crystal; symmetry; system; functional; theoretical smallest valence-to-conduction band gap at the same k-point [eV]
monoclinic KCaBrI2; #11; (100) slab, film thickness 17.5 Å; GGA-PBEsol; 3.853
monoclinic zinc zirconium fluoride (Zn2ZrF8); #12; -; GGA-PBEsol; 4.915
trigonal Cs2PdTeO6; #164; (11-20) slab, film thickness 6.4 Å; HSE06 hybrid DFT; 4.012
RbGaPH; P3m1; (11-20) surface, 5.9 Å film; GGA-PBEsol; 1.253